Calculated properties

According to GFN1-xTB (tight binding), AlGa3P4 in P-4m2, No. 115 ((001) in-plane biaxial strain of -1.5%) has an energy relative to the unstrained cell of 3.332 meV/atom and a mean in-plane stress, positive in tension of -1.638 GPa.

At the DFT-LDA level, B2NP in P-4m2, No. 115 ((110) in-plane biaxial strain of +1.2%) shows an energy relative to the unstrained cell of 4.150 meV/atom and a mean in-plane stress, positive in tension of 6.538 GPa.